## rutile GeO2 (space group P42/mnm), Ir on Ge's site
r2SCAN meta-GGA results
remark: the spin is unsure
local magnetic moment on the Ir atom in charge state 0, within its PAW sphere: 0.66 μ_B